Calculated properties

Q: What does LAK give for iron mercury carbide (Fe3HgC) (Pm-3m)?
A: The density of states within about 0.2 eV of the Fermi energy is 0.631 states/eV per atom, the spin polarization near the Fermi level is -50.86 % and the maximum local spin moment is 2.980 μB.

Task: estimate the GFN1-xTB (tight binding) result for C1 Ge1 Si2 (R3m) (+3% biaxial strain in the (0001) plane).
Answer: density of states within about 0.2 eV of the Fermi energy 0.114 states/eV per atom, E_strain 17.05 meV/atom and direction-averaged in-plane stress σ_ip (positive for tension) 4.874 GPa

Task: estimate the DFT-PBEsol result for Ge2 Ni1 Pt3 Si2 (Pm).
Answer: density of states within about 0.2 eV of the Fermi energy 0.281 states/eV per atom

Task: estimate the DFT-PBE result for YNi2B2C (yttrium nickel borocarbide) (I4/mmm) (+2% biaxial strain in the (001) plane).
Answer: density of states within about 0.2 eV of the Fermi energy 0.435 states/eV per atom, E_strain 6.243 meV/atom and direction-averaged in-plane stress σ_ip (positive for tension) 4.456 GPa

Q: What does DFT-PBEsol give for Au3 Br2 I1 (I4/mmm)?
A: The density of states within about 0.2 eV of the Fermi energy is 0.405 states/eV per atom.

Q: What does DFT-PBE give for Ge2 Ni1 Pd3 Si2 (Pm) (-1% biaxial strain in the (001) plane)?
A: The density of states within about 0.2 eV of the Fermi energy is 0.278 states/eV per atom, the E_strain is 1.914 meV/atom and the direction-averaged in-plane stress σ_ip (positive for tension) is -1.953 GPa.

Task: estimate the PW91 result for Al1 Ga1 N1 Sb1 (Pmm2).
Answer: density of states within about 0.2 eV of the Fermi energy 0.311 states/eV per atom and mean Fermi speed 7.319 10⁵ m/s

Q: What does DFT-r2SCAN give for delta2-molybdenum mononitride (+0.75% uniaxial strain along [1-100])?
A: The density of states within about 0.2 eV of the Fermi energy is 0.443 states/eV per atom and the mean Fermi speed is 7.283 10⁵ m/s.

Task: estimate the optB88-vdW result for PtBi2 (platinum dibismuthide) (I4/mmm) (+2% biaxial strain in the (001) plane, other dimensions held).
Answer: density of states within about 0.2 eV of the Fermi energy 0.471 states/eV per atom, E_strain 8.003 meV/atom and direction-averaged in-plane stress σ_ip (positive for tension) 2.246 GPa

Task: estimate the DFT-PBEsol result for As1 Co1 P1 Pd1 (Pmm2).
Answer: density of states within about 0.2 eV of the Fermi energy 0.618 states/eV per atom

Q: What does DFT-PBEsol give for As1 P1 Zn3 (Cmme)?
A: The density of states within about 0.2 eV of the Fermi energy is 0.181 states/eV per atom.

Q: What does DFT-PBE give for Hf3ZrN4 (Imm2) (+2% uniaxial strain along [010], other dimensions held)?
A: The density of states within about 0.2 eV of the Fermi energy is 0.273 states/eV per atom, the E_strain is 7.567 meV/atom and the uniaxial normal stress (compression negative) is 10.20 GPa.

Q: What does RPBE give for a nanosheet of As1 Cl1 Cu1 Ga1 (on the lattice of CuScAsCl)?
A: The density of states within about 0.2 eV of the Fermi energy is 0.570 states/eV per atom.

Q: What does LAK give for lutetium cobalt boride (LuCo3B2) (P6/mmm) (on the lattice of ScCo3B2)?
A: The density of states within about 0.2 eV of the Fermi energy is 0.337 states/eV per atom, the spin polarization near the Fermi level is -28.72 % and the maximum local spin moment is 0.493 μB.

Task: estimate the DFT-r2SCAN result for the Mg-Nb compound MgNb3 (Pm-3n).
Answer: density of states within about 0.2 eV of the Fermi energy 1.299 states/eV per atom

Q: What does DFT-r2SCAN give for lead germanide (Pb3Ge2) (R-3m)?
A: The density of states within about 0.2 eV of the Fermi energy is 0.494 states/eV per atom.

Task: estimate the LAK result for As4 Cd1 Ge1 P2 (P-6m2) (at 12 GPa).
Answer: density of states within about 0.2 eV of the Fermi energy 0.246 states/eV per atom

Task: estimate the DFT-PBEsol result for zirconium scandium indium carbide (ZrScInC) (P-6m2).
Answer: density of states within about 0.2 eV of the Fermi energy 0.608 states/eV per atom

Q: What does DFT-PBEsol give for strontium ruthenium niobium oxide (Sr2RuNbO6) (P4/mmm)?
A: The density of states within about 0.2 eV of the Fermi energy is 0.284 states/eV per atom, the spin polarization near the Fermi level is -1.85 % and the maximum local spin moment is 0.509 μB.

Q: What does DFT-PBE give for a nanosheet of ruthenium iron bromide (RuFeBr6) (-1.6% biaxial strain in its plane)?
A: The density of states within about 0.2 eV of the Fermi energy is 1.171 states/eV per atom, the spin polarization near the Fermi level is 0.12 % and the maximum local spin moment is 3.503 μB.

Q: What does DFT-r2SCAN give for VWC (Pmn21) (+0.8% uniaxial strain along [100])?
A: The density of states within about 0.2 eV of the Fermi energy is 0.509 states/eV per atom.

Task: estimate the DFT (LDA) result for the Co-Ni-Sn compound CoNi3Sn4 (R3).
Answer: density of states within about 0.2 eV of the Fermi energy 0.546 states/eV per atom

Q: What does rSCAN give for a nanosheet of molybdenum rhenium sulfide (MoReS4)?
A: The density of states within about 0.2 eV of the Fermi energy is 0.532 states/eV per atom.

Q: What does DFT-r2SCAN give for tantalum tungsten carbide (Ta3WC4) (Pmmm)?
A: The density of states within about 0.2 eV of the Fermi energy is 0.343 states/eV per atom.

Q: What does DFT-PBE give for C3 Hf2 N1 Ti2 (R3m) (at 3 GPa)?
A: The density of states within about 0.2 eV of the Fermi energy is 0.184 states/eV per atom.

Task: estimate the DFT-r2SCAN result for Ba1 C1 Co2 N1 (Fmmm) (+3% biaxial strain in the (001) plane).
Answer: density of states within about 0.2 eV of the Fermi energy 0.537 states/eV per atom

Q: What does DFT-PBE give for the Na-Zn-Sn compound Na6ZnSn2 (C2/m) (+2.4% biaxial strain in the (010) plane)?
A: The density of states within about 0.2 eV of the Fermi energy is 0.141 states/eV per atom.

Task: estimate the DFT-PBEsol result for C2 Hf5 N3 (I4/mmm) (-1.2% uniaxial strain along [001]).
Answer: density of states within about 0.2 eV of the Fermi energy 0.230 states/eV per atom, E_strain 3.280 meV/atom and uniaxial normal stress (compression negative) -7.430 GPa

Task: estimate the rVV10 result for Ge1 Pd1 Pt1 Si1 (Pm) (at 7.5 GPa).
Answer: density of states within about 0.2 eV of the Fermi energy 0.263 states/eV per atom

Task: estimate the DFT-PBE result for V2N (divanadium nitride) (P-31m) (on the lattice of Nb2N).
Answer: density of states within about 0.2 eV of the Fermi energy 0.947 states/eV per atom

Q: What does LDA (VWN) give for Ga2Te3 (gallium(III) telluride) (R-3m)?
A: The density of states within about 0.2 eV of the Fermi energy is 0.367 states/eV per atom.

Q: What does r²SCAN+rVV10 give for ordered Zr0.5Hf0.5Si (Pmmm)?
A: The density of states within about 0.2 eV of the Fermi energy is 0.403 states/eV per atom and the mean Fermi speed is 4.466 10⁵ m/s.